r²SCAN-L predicts that cubic barium cobalt fluoride (Ba3Co2F12) (Pn-3m) (element: F) has a mean shielding of ¹⁹F of 545 ppm and a spread of ¹⁹F's shielding between its sites of 0 ppm. r²SCAN-L gives cubic barium rhodium fluoride (Ba3Rh2F12) (Pn-3m) (element: F) a mean shielding of ¹⁹F of 552 ppm and a spread of ¹⁹F's shielding between its sites of 0 ppm.